Computed values

Q: What does HSE06 hybrid DFT give for Na3Nb2BiO9 (P-3m1, no. 164)?
A: The density is 5.329 g/cm³, the mean distance to the nearest neighbour is 2.126 Å, the lattice constant a is 5.625 Å, the lattice constant c is 6.911 Å and the mean distance from the Na site to its 12 nearest neighbours is 2.816 Å.

Task: estimate the r2SCAN meta-GGA result for Ba3LaO4 (C2/m, no. 12) ((001) in-plane biaxial strain of -3%).
Answer: lattice constant a 12.38 Å, lattice constant b 3.691 Å, lattice constant c 6.844 Å, density 6.646 g/cm³, mean distance to the nearest neighbour 2.557 Å and shortest distance from La to its first shell of neighbours 2.479 Å

Task: estimate the HISS result for barium metaniobate (Pbam, no. 55).
Answer: electron effective mass 0.93 electron masses

Q: What does r2SCAN meta-GGA give for Gd3RbTl2S6 (C2/m)?
A: The volume is 27.2 Å³ per atom.

Q: What does r²SCAN+D3(BJ) give for SO2Cl2 (Fdd2) (at 2 GPa)?
A: The computed smallest direct gap is 4.392 eV.

Q: What does GFN1-xTB (tight binding) give for Si2CGe (P63mc, no. 186) ((0001) in-plane biaxial strain of -2.25%)?
A: The volume is 16.1 Å³ per atom.

Task: estimate the DD-RSH-CAM result for Mg3Cd3Se5Te (P3m1, no. 156) (uniaxial strain ε = -2.4% along [0001]).
Answer: computed band gap 2.00 eV

Task: estimate the HSE06 hybrid DFT result for Sr3Zn3BiAs2H3 (R3, no. 146) (remark: without LO-TO splitting).
Answer: highest zone-center phonon 1224 cm⁻¹

Q: What does DFT (PBEsol) give for BaAu2SnSe4 (I222, no. 23) (remark: without LO-TO splitting)?
A: The highest zone-center phonon is 226 cm⁻¹.

Q: What does HSEsol give for Ti4AsInN2 (P-6m2, no. 187) (lattice parameters set to Ti4AuInN2 values)?
A: The computed band gap is 0.00 eV.

Task: estimate the PET-OMat-S (machine-learned potential) result for rubidium cadmium chloride (P63/mmc, no. 194) ((10-10) in-plane biaxial strain of -0.75%).
Answer: lowest optical phonon at the zone centre (negative if imaginary) -28.01 cm⁻¹

Task: estimate the DFT-LDA result for Cu2CaGeTe4 (I-42m, no. 121).
Answer: electron effective mass 0.46 electron masses

Q: What does HSE06 hybrid DFT give for Sn8PbGe (P4/m, no. 83) (remark: doubtful: the cell and its end members may not have kept one structure)?
A: The energy of mixing from Sn4Pb and Sn4Ge in the I4/m structure is 5.099 meV/atom.

Q: What does rMGGAC give for Hf2CrN (P-3m1, no. 164)?
A: The magnetic moment is 0.00 μB per atom.

Task: estimate the HSE06+D3 result for InSiTe3 (P-31m, no. 162) (uniaxial strain ε = -2.4% along [1-100]).
Answer: mean transverse strain 0.541 %

Q: What does PET-OMat-S+D3(BJ) (machine-learned potential) give for chlorogermane (Cmc21, no. 36) (at 6 GPa)?
A: The volume is 11.8 Å³ per atom.